With DFT-r2SCAN, we obtain for As1 Bi1 In2 (space group I-42d) an energy of formation of -0.22 eV per atom.
Calculations on GaAl4N5 (space group I-4) (+1% uniaxial strain along [110]) with PBEsol+D3(BJ) yield a volume of 10.6 Å³ per atom.